DFT results

Q: What does rev-vdW-DF2 give for the Al(C₂H₅)₃ adsorbate on the aluminum-terminated (110) face of Al₃Ti already covered by 17.1 additional aluminum atoms per square nanometer (1.4 nm² cell)?
A: The shortest Al(adsorbate)–Al(surface) bond length is 2.86 Å, the longest intra-adsorbate Al-C bond length is 2.02 Å and the intra-adsorbate C–C bond length is 1.53 Å.